{"compound": "monoclinic Zn2Hg2STe3", "space_group": "Cm", "method": "hybrid DFT (HSE06)", "lattice constant a [Å]": 16.21, "lattice constant b [Å]": 4.382, "lattice constant c [Å]": 7.554, "density [g/cm³]": 6.622, "mean distance to the nearest neighbour [Å]": 2.568, "β of the conventional cell [°]": 117.7}
{"compound": "trigonal Mo2V3ZrN6", "space_group": "P3m1", "system": "neutral vanadium vacancy (site 2 of 3), 48-atom cell", "method": "DFT (r2SCAN)", "density of states within about 0.4 eV of the Fermi level [states/eV per atom]": 0.510}
{"compound": "triclinic Si7C4Ge3", "space_group": "P1", "system": "P at the C position (site 1 of 4), 1 in 8", "method": "MACE-MPA-0 (machine-learned potential)", "remark": "doubtful: it relaxed to a cell whose proportions differ from the given one's by over 8%", "substitution energy [eV]": 0.10}
{"compound": "V5Mo3", "space_group": "P4/mmm", "system": "Nb substituting for Mo (site 2 of 2), 1 in 12", "method": "DFT-PBEsol", "substitution energy [eV]": 0.48}
{"compound": "tetragonal Ni9Fe2As", "space_group": "P4/mmm", "system": "Sn at the As position, 1 in 4", "method": "PBEsol+DMFT", "largest lasting moment of a d shell in the paramagnet [μB]": 2.568, "largest instantaneous moment of a d shell [μB]": 2.780}
{"compound": "Tl2PdHgCl6", "space_group": "C2/m", "system": "(100) surface, 10.3 Å film", "method": "DFT-PBEsol", "surface energy [J/m²]": 0.10}
{"compound": "tetragonal Pd2Co (001) surface", "space_group": "I4/mmm", "system": "11.1 Å film", "method": "MACE-MPA-0 (machine-learned potential)", "surface energy [J/m²]": 1.35}
{"compound": "monoclinic Hg2MgSTeSe", "space_group": "Cm", "method": "MACE-MPA-0 (machine-learned potential)", "formation energy [eV per atom]": -0.51}
{"compound": "tetragonal AlLa2Mg (110) surface", "space_group": "P4/mmm", "system": "8.0 Å film", "method": "hybrid DFT (HSE06)", "remark": "doubtful: the cells may differ in a second way, such as a distortion that only some of them made, so their differences needn't come from the stated change", "work function [eV]": 3.22}
{"compound": "tetragonal CrW (001) surface", "space_group": "P4/nmm", "system": "12.0 Å film", "method": "hybrid DFT (HSE06)", "calculated band gap [eV]": 0.00}
{"compound": "HfSe3", "system": "S at the Se position (3-fold site) in a sheet, 1 in 48", "method": "DFT (r2SCAN)", "substitution energy [eV]": -0.24}
{"compound": "HfZrS3Te", "space_group": "P2/m", "system": "neutral Hf vacancy (12-fold site), 24-atom cell", "method": "HSE06+D3(BJ)", "calculated gap between filled and empty levels [eV]": 0.000}
{"compound": "orthorhombic NiFeCoO4", "space_group": "Imma", "system": "neutral Ni vacancy, 28-atom cell", "method": "DFT-PBEsol", "remark": "doubtful: the moment doesn't fit the electron count, so bands are partly filled on this k-mesh", "density of states within about 0.4 eV of the Fermi level [states/eV per atom]": 0.573, "spin polarisation near the Fermi level [%]": 5.72, "net spin moment of the cell [μB]": 12.46, "largest spin moment on one atom [μB]": 3.238}
{"compound": "Cd2Sm", "system": "(10-10) slab, about 9 Å thick, with Ag for the outermost Cd", "method": "DFT-PBEsol", "mean distance to the nearest neighbour [Å]": 2.928, "height between the outermost atoms [Å]": 6.867, "distance from a replaced site to the nearest atom of the rest of the film [Å]": 2.771}
{"compound": "monoclinic Al4CuCo2Ru", "space_group": "C2/m", "system": "Mn at the Co position, 1 in 8", "method": "r2SCAN+rVV10", "substitution energy [eV]": 1.01}
{"compound": "rhombohedral Cr2NbHf2N5", "space_group": "R3m", "system": "O at the N position (next to 3 Hf and 3 Nb), 1 in 20", "method": "PBEsol+DMFT", "largest lasting moment of a d shell in the paramagnet [μB]": 2.782, "largest instantaneous moment of a d shell [μB]": 3.020}